Compound; Symmetry; Functional; Net moment [μB per atom]
MnNb₃N₃; Pm-3m, #221; r2SCAN; 0.58
Mg₃MnO₄; R-3m, #166; r²SCAN+U; 0.00